First-principles data

* SrHf3O6 [R32]: PBEsol crystallographic density Dx 9.380 g/cm^3, ⟨dNN⟩ 2.081 angstrom, lattice parameter a 5.883 angstrom, c 12.74 angstrom, average distance from the Hf site to its first coordination shell 2.127 angstrom
* O1-NiO2, +1.5% (0001) biaxial strain, out-of-plane dimension fixed: r²SCAN+rVV10 lowest zone-center optical phonon frequency (negative if imaginary) 522.8 cm⁻¹